First-principles data

ZrTaAlC [No. 186], O incorporated on the C sublattice (O_C), 25% O-doped by r2SCAN-L -> D(E) averaged from about 0.4 eV below to about 0.4 eV above E_F 0.327 states/eV per atom
K₂YSbTe₄ [No. 10], neutral Y antisite on the Sb site (Y_Sb), 32 atoms/cell by TM -> theoretical widest band gap in the vicinity of the Fermi level 1.687 eV, theoretical E_LUMO − E_HOMO 1.687 eV
Ca₆Mg₃Cu₁₀Au₂Ga₉ [No. 3], long dopant–dopant distance by hybrid DFT (HSE06) -> D(E) averaged from about 0.4 eV below to about 0.4 eV above E_F 0.366 states/eV per atom
scheelite dysprosium vanadate(0 0 1), slab thickness = 5.6 Å by DFT (PBEsol) -> ⟨d_NN⟩ 1.797 Å, vertical distance between the film's topmost and bottommost nuclei 4.553 Å, closest atom–atom distance 1.681 Å
YFeGe₂ [No. 166], neutral Ge antisite on the Fe site (Ge_Fe), pure-element reservoirs, 32-atom supercell by r2SCAN+rVV10 (remark: not the ground state) -> defect formation energy 1.19 eV
FeCoHfSi2 [I-4m2], (100) surface, 7.5 Å film by BLYP (remark: doubtful: it includes the strain energy of another functional's geometry) -> E_surf 2.07 J m-2
BeCdHg₆Se₈ [No. 111], neutral H at an interstitial site (Hᵢ), pure-element reservoirs, 32-atom supercell by PET-OMat-S (machine-learned potential) -> defect formation energy 0.60 eV
V2Ru3Ir3 [P-6m2], Cu substituting for Ir, 1 in 9 by r2SCAN+SOC -> D(E) averaged from about 0.4 eV below to about 0.4 eV above E_F 0.962 states/eV per atom